Computed values

When the Se vacancy in BaHgSe$_2$ (Pmc2$_1$) (2a site (0, 0.23, 0.62), most favorable growth conditions for the defect) is calculated with r2SCAN+rVV10 with HSE06 band edges (remark: further charges may be stable), the formation energy ΔE$_f$ with the Fermi level at the center of the bandgap is 1.05 eV. When the (010) surface of SrV2O5 (Pmmn) (ending in O over V, O and SrO) is calculated with r2SCAN+U, the outward shift δz of outer O atoms with respect to mid-slab is 0.02 angstrom. When In$_3$AlSb$_4$(110) (P$\bar{4}$3m) (outermost layer In$_2$Sb$_2$, subsurface InAlSb$_2$, from the bulk band edges) is calculated with hybrid DFT (HSE06), the electron affinity (EA) is 4.07 eV. We ran r2SCAN+rVV10 with HSE06 band edges on the Bi vacancy in Ba$_2$MgBiSb (Cmc2$_1$) and found that its charge-state transition level (+2/+1) referenced to the VBM is 0.27 eV, its charge-state transition level (+2/+1) under the CBM is 0.92 eV, its charge-state transition level (+1/0) referenced to the VBM is 0.91 eV and its charge-state transition level (+1/0) under the CBM is 0.28 eV.